First-principles data

At the PW6B95-D3(BJ)//ωB97X-D3(BJ) level, the O-atom transfer CrO2Cl2(g) + CO(g) → CrOCl2(g) + CO2(g) (remark: the same calculation in ωB97M-V missed its lab check on transition metals' reaction enthalpies) shows an enthalpy change from reactants to products at 298 K of -221.5 kJ mol⁻¹. According to PW6B95-D3(BJ)//ωB97X-D3(BJ), the gas-phase reaction Hf(CH3O)3Cp + SiH3NHSiH3 → Hf(N(SiH3)2)(CH3O)2Cp + CH3OH (second reactant: a molecular model of an imide bridge; surface modeled: silicon nitride) (remark: not checked against measurements) has an enthalpy change from reactants to products at 298 K of 33.4 kJ mol⁻¹. According to ωB97M-V//PBE0-D3(BJ), the gas-phase reaction Rh(EtCp)(cod) → Rh(cod) + EtCp (cod: 1,5-cyclooctadiene) (remark: not checked against measurements; unsure, as CCSD(T) disagrees) has a molar enthalpy of reaction at 298 K of 385.7 kJ mol⁻¹. At the r2SCAN-D4//ωB97X-D3(BJ) level, the gas-phase reaction Hf(MeCp)2(CH3)2 + Si(NH2)4 → Hf(MeCp)2(CH3)(NH2) + Si(CH3)(NH2)3 (second reactant: a molecular model of an amino group; surface modeled: silicon nitride) (remark: not checked against measurements) shows an enthalpy change from reactants to products at 298 K of -35.6 kJ mol⁻¹. According to CCSD(T)//ωB97X-D3(BJ), the reaction of TiI4 with SiH2Cl2 to form Ti(SiHCl2)I3 and HI in the gas phase (remark: not checked against measurements) has an enthalpy change from reactants to products at 298 K of 157.8 kJ mol⁻¹. At the r2SCAN-D4//ωB97X-D3(BJ) level, the gas-phase proton-transfer reaction TiI4 + HCOOH → Ti(HCOO)I3 + HI (remark: the same calculation in ωB97M-V missed its lab check on transition metals' reaction enthalpies) shows an enthalpy change from reactants to products at 298 K of 12.3 kJ mol⁻¹. At the ωB97M-V//PBE0-D3(BJ) level, the gas-phase reaction Sc(MeCp)3 + H2O → Sc(MeCp)2(OH) + MeCpH (remark: not checked against measurements) shows a reaction enthalpy change, ΔH_rxn (298 K) of -42.4 kJ mol⁻¹, a reaction Gibbs free energy at 298 K and 1 bar of -58 kJ mol⁻¹, a reaction Gibbs free energy at 500 K and 1 bar of -70 kJ mol⁻¹ and a reaction Gibbs free energy at 700 K and 1 bar of -83 kJ mol⁻¹. At the ωB97M-V//PBE0-D3(BJ) level, the gas-phase reaction CH3C(CH2)NC(CH3)NCCH2 → CH3C(CH2)NCCH2 + CH2CNH (remark: not checked against measurements) shows a molar enthalpy of reaction at 298 K of 120.1 kJ mol⁻¹. At the CCSD(T)//PBE0-D3(BJ) level, the gas-phase reaction vtms → Si(CH3)2(CHCH2) + CH3 (vtms: vinyltrimethylsilane, SiC5H12) shows a molar enthalpy of reaction at 298 K of 377.4 kJ mol⁻¹. At the CCSD(T)//PBE0-D3(BJ) level, the gas-phase reaction Zn(C2H5)(acac) → ZnH(acac) + C2H4 (acac: acetylacetonate) (remark: the same calculation in ωB97M-V missed its lab check) shows a molar enthalpy of reaction at 298 K of 99.6 kJ mol⁻¹. According to ωB97M-V//PBE0-D3(BJ), the gas-phase reaction GeH3(tBu) → GeH2 + isobutane (remark: not checked against measurements) has a reaction enthalpy change, ΔH_rxn (298 K) of 124.2 kJ mol⁻¹, a reaction Gibbs free energy at 298 K and 1 bar of 77 kJ mol⁻¹, a reaction Gibbs free energy at 500 K and 1 bar of 45 kJ mol⁻¹ and a reaction Gibbs free energy at 700 K and 1 bar of 14 kJ mol⁻¹. According to CCSD(T)//ωB97X-D3(BJ), the reaction of Ni(CH2CHCH2)2 with SiH4 to form Ni(CH2CHCH2)(SiH3) and CH3CHCH2 in the gas phase (remark: not checked against measurements; a large T1 diagnostic) has an enthalpy change from reactants to products at 298 K of 121.9 kJ mol⁻¹. According to RPBE//PBE0-D3(BJ), the gas-phase reaction MoO2F2 → MoOF2 + O (remark: not checked against measurements) has a molar enthalpy of reaction at 298 K of 650.7 kJ mol⁻¹. According to ωB97M(2)//PBE0-D3(BJ), the gas-phase reaction WOCl → WO + Cl (remark: spin-orbit coupling is treated only roughly; a ground state's spin is unsure) has a molar enthalpy of reaction at 298 K of 439.8 kJ mol⁻¹. At the r2SCAN-D4//ωB97X-D3(BJ) level, the abstraction SiHCl3(g) + SiH3(g) → SiHCl2(g) + SiH3Cl(g) shows an enthalpy change from reactants to products at 298 K of 6.3 kJ mol⁻¹. At the ωB97M-V//PBE0-D3(BJ) level, the gas-phase reaction SiCl4 + H2O → SiCl3(OH) + HCl shows a reaction enthalpy change, ΔH_rxn (298 K) of -20.3 kJ mol⁻¹, a reaction Gibbs free energy at 298 K and 1 bar of -26 kJ mol⁻¹, a reaction Gibbs free energy at 500 K and 1 bar of -30 kJ mol⁻¹ and a reaction Gibbs free energy at 700 K and 1 bar of -34 kJ mol⁻¹. According to ωB97M-V//ωB97X-D3(BJ), the bimolecular gas-phase addition step Si2H6 + MoO2Cl2 → Mo(SiH3O)2Cl2 (remark: not checked against measurements) has an enthalpy change from reactants to products at 298 K of -195.8 kJ mol⁻¹, a ΔGr at 1 bar and 100 °C of -145.2 kJ mol⁻¹, a ΔGr at 1 bar and 200 °C of -129.7 kJ mol⁻¹, a ΔGr at 1 bar and 300 °C of -114.1 kJ mol⁻¹ and a ΔGr at 1 bar and 400 °C of -98.4 kJ mol⁻¹. At the PBE0-D3(BJ) level, the gas-phase reaction RhCl3 + H2 → RhHCl2 + HCl (remark: not checked against measurements; a ground state's spin is unsure) shows a reaction enthalpy change, ΔH_rxn (298 K) of -32.7 kJ mol⁻¹ and a ΔS(298 K, 1 bar) for the reaction of 34 J/(mol K). According to rev-vdW-DF2//PBE0-D3(BJ), the gas-phase reaction Al(CH3CH(CH2)CH3)I2 → Al(CH3CHCH2)I2 + CH3 (remark: not checked against measurements) has a molar enthalpy of reaction at 298 K of 310.1 kJ mol⁻¹. At the r2SCAN-D4//PBE0-D3(BJ) level, the gas-phase reaction Al(C2H5)2(CH3) → Al(C2H5)(CH2)(CH3) + CH3 (remark: not checked against measurements) shows a molar enthalpy of reaction at 298 K of 309.0 kJ mol⁻¹. According to r2SCAN-D4//ωB97X-D3(BJ), the gas-phase ligand exchange Si(CH3)3(N(CH3)2) + AlCl3 → SiCl(CH3)3 + Al(N(CH3)2)Cl2 (remark: not checked against measurements) has an enthalpy change from reactants to products at 298 K of -6.8 kJ mol⁻¹. At the PBE0-D3(BJ) level, the gas-phase reaction SiH3(CH2Ph) → SiH2 + toluene shows a reaction enthalpy change, ΔH_rxn (298 K) of 239.3 kJ mol⁻¹ and a ΔS(298 K, 1 bar) for the reaction of 166 J/(mol K). According to ωB97M-V//PBE0-D3(BJ) in PySCF, the gas-phase reaction SiHCl3 → SiCl3 + H (remark: not checked against measurements) has a molar enthalpy of reaction at 298 K of 388.1 kJ mol⁻¹. According to r2SCAN-D4//PBE0-D3(BJ), the gas-phase reaction InMe2Cl + NH3 → InMe2(NH2) + HCl (remark: not checked against measurements) has a reaction enthalpy change, ΔH_rxn (298 K) of 122.3 kJ mol⁻¹.